Computed values

compound & symmetry & case & lab value & theory & remark & work function [eV] \\
\hline
PdNi2P & - & (010) film, about 8 Å thick (on the ordered crystal's own axes), with Li for the outermost Pd & - & DFT-r2SCAN & - & 3.45 \\
CuP4 & P21/c & (010) surface, 4.8 Å film & - & DFT-HSE06 & - & 5.06 \\
4H-elemental silver(11$\bar{2}$0) surface & P6$_3$/mmc & 5.7-Å-thick slab & Ag (Fm-3m): work function 4.74 eV & DFT-HSE06 & doubtful & 3.92 \\
Au$_2$ScMg & - & (110) thin film, around 9 Å in thickness & - & DFT (LDA) & - & 4.00 \\
AlFe$_2$Ti(1 1 0) surface & Fm$\bar{3}$m & 8.1-Å-thick slab & - & DFT-r2SCAN & doubtful & 4.53 \\
YbNi$_2$B$_2$C (ytterbium nickel borocarbide) & I4/mmm & (1 0 0) facet, 5.2-Å-thick slab & - & MS0 & - & 3.91 \\
CuAgScY & - & (110) thin film, thickness ~10 Å, La replacing the outermost Y atoms & - & HSE12 & - & 3.06 \\
La2SeSTe4 & - & neutral La vacancy (next to 4 S, 1 Se and 4 Te) in a sheet, 32-atom cell & - & DFT-r2SCAN & doubtful & 5.34 \\
Cu$_7$Au$_3$(1 0 0) surface & C2/m & 13.3-Å-thick slab & - & HSEsol & - & 4.65 \\
MgCoB & P4/nmm & (100) surface, 10.5 Å film & - & DFT-HSE06 & - & 4.17 \\
AgPt$_2$Sc$_4$(10$\bar{1}$1) surface & R$\bar{3}$m & 7.9-Å-thick slab & - & BEEF-vdW & - & 3.29 \\
AgPtY(0 1 0) surface & Cmcm & 9.5-Å-thick slab & - & DFT-PBEsol & - & 2.67 \\
CuAuSrGe$_2$(1 0 0) surface & I$\bar{4}$m2 & 4.3-Å-thick slab & - & r²SCAN+SOC & - & 3.61 \\
Pt$_3$YAs(1 0 0) surface & I4mm & 6.0-Å-thick slab & - & MS-B86bl & - & 4.22 \\
CuHfSc(1 1 0) surface & I4mm & 6.7-Å-thick slab & - & r²SCAN+SOC & - & 3.44 \\
Ni3In2 & P63/mmc & (10-11) surface, 8.5 Å film & - & DFT-PBEsol & - & 4.44 \\
Nb (niobium metal) & Cccm & (0 0 1) facet, 7.2-Å-thick slab & Nb (bcc, Im-3m): work function 4.02 eV (single crystal, (001) face) & DFT-HSE06 & - & 4.81 \\
IrFe$_5$(1 0 1) surface & P4/mmm & 8.0-Å-thick slab & - & DFT-r2SCAN & - & 4.11 \\
CoSe (cobalt monoselenide) & R$\bar{3}$m & two-dimensional (2D) nanosheet, thickness of 2 layers & - & DFT-HSE06 & - & 4.53 \\
W5Mo7 & C2/m & (100) surface, 13.3 Å film & - & DFT-PBEsol & - & 4.75 \\
GaTi$_3$N(1 0 1) surface & P4/mbm & 13.5-Å-thick slab & - & DFT-HSE06 & - & 3.21 \\
Pd$_3$Pt$_2$Y(0001) surface & R$\bar{3}$m & 21.1-Å-thick slab & - & DFT-HSE06 & - & 4.09 \\
Al$_3$CuSc$_2$YGe$_2$(0 1 0) surface & Amm2 & 11.8-Å-thick slab & - & DFT-r2SCAN & - & 3.45 \\
GaCoRhNb(1 1 0) surface & F$\bar{4}$3m & 10.7-Å-thick slab & - & DFT-r2SCAN & doubtful & 4.49 \\
Ag$_2$SrSbAs(1 0 0) surface & P4/nmm & 6.9-Å-thick slab & - & DFT-PBEsol & - & 4.23 \\
GaCu$_2$RuSc$_4$(10$\bar{1}$0) surface & R$\bar{3}$m & 6.6-Å-thick slab & - & DFT-HSE06 & - & 3.46 \\
IrCuZnGa & I-4m2 & (100) surface, 3.8 Å film & - & DFT-r2SCAN & doubtful & 4.28 \\
TiSiGe(0 1 0) surface & Fdd2 & 6.5-Å-thick slab & - & WC & - & 3.82 \\
Hf2CSb & R-3m & (11-20) surface, 5.1 Å film & - & DFT-r2SCAN & - & 4.19 \\
Au$_3$Zr(1 0 0) surface & Pmmn & 4.8-Å-thick slab & - & mBEEF & - & 4.67 \\
ZrHf$_4$C$_2$N$_3$(1 1 0) surface & C2/m & 9.1-Å-thick slab & - & DFT-PBEsol & - & 3.88 \\
Ga$_2$In$_2$IrSr(0 0 1) surface & Pmma & 7.3-Å-thick slab & - & DFT-PBEsol & - & 3.17 \\